DFT results

Formula	Method	Remark	Defect formation energy at the boundary minus that of the same defect in bulk RhAl [eV]
Rh self-interstitial diffusion along the Σ3 (112)[11̄0] symmetric tilt GB in CsCl-type RhAl	RPBE	not checked against measurements	-2.13